Formula; Symmetry; Method; Cell volume per atom [Å^3/atom]
Ba2Sr2Zn; I4/mmm; DFT (r2SCAN); 49
Fr2ZnTiS4; Fddd; r2SCAN+rVV10; 32
Sc6SiP2S3; C2/m; DFT (r2SCAN); 19
Sc6AgIn5; P2/m; DFT (r2SCAN); 22
Sc5Zn3; P4/mmm; DFT (r2SCAN); 20
SrCuSbS3; Pbam; DFT (r2SCAN); 24
YMgInAl; Pmmm; DFT (r2SCAN); 22
CuPO4; Cc; r2SCAN+rVV10; 11
Ba2Pt6SiB; R-3m; DFT (r2SCAN); 19
TaVBr6; P-31m; r2SCAN+U+rVV10; 29
Li2Mn(HPO4)(PO4); P21; r2SCAN+U; 10
BaCo2Sn2; C2/c; DFT (r2SCAN); 24
HfZr3C2; P-3m1; DFT (r2SCAN); 17
RuRh4In5; P4/mmm; DFT (r2SCAN); 16
HgHfS2; R3m; r2SCAN+rVV10; 25
Be2BrCl3; Cm; r2SCAN+rVV10; 23